First-principles data

formula, symmetry, method, remark, highest phonon wavenumber at q = 0 (without LO–TO splitting) [cm-1]
tetragonal BaCo2Zr, P4/mmm, HSE06, without LO-TO splitting, 187
SrCu2Al3, P6/mmm, PBEsol, without LO-TO splitting, 379